Calculated properties

- Al2S3 (aluminum sulfide) [C2/m], (100) facet, 14.9 Å slab: hybrid DFT (HSE06) computed band gap 2.72 eV; vs lab value: bulk Al2S3 (wurtzite): band gap 4.1 eV (298 K)
- Sc4Rh2CuZn [R-3m]: BEEF-vdW density of states within about 0.4 eV of the Fermi level 0.675 states/eV per atom
- Rb2MnI6 [Fm-3m], neutral I-on-Mn antisite, 36-atom cell: hybrid DFT (HSE06) net spin moment of the cell 10 μB, largest spin moment on one atom 4.222 μB
- hR24-WB3 [R-3m], (10-10) surface, 4.5 Å film: r2SCAN+SOC surface energy 3.57 J/m²
- Y8FeSb3TeSe3 [C2/m]: DFT (r2SCAN) mean distance from Te to its 6 nearest neighbours 3.046 Å, mean distance from Se to its 6 nearest neighbours 3.070 Å
- Bi2InS4Cl [C2/m], (010) facet, 7.8 Å slab: DFT (r2SCAN) mean distance to the nearest neighbour 2.550 Å, distance between the film's outermost nuclei 7.019 Å, shortest distance between two atoms 2.430 Å
- Cd5HgSe4Te2 [P3m1]: DFT (r2SCAN) lattice constant a 4.450 Å, lattice constant c 21.80 Å
- ordered GaAs0.8Sb0.2 [I-4]: r2SCAN+D3(BJ)-ATM (remark: doubtful: it includes the strain energy of another functional's geometry) formation energy -0.39 eV per atom